DFT results

Task: estimate the LDA on PBEsol geometries result for randomly placed Mo atoms on Ni sites in NiSi [Pnma] (3.1 per 100 lattice sites, or 6% of the Ni sites) (remark: a cell changed shape, which a film might not allow).
Answer: g(E_F), electronic density of states per atom at the Fermi level 0.30 states/(eV atom)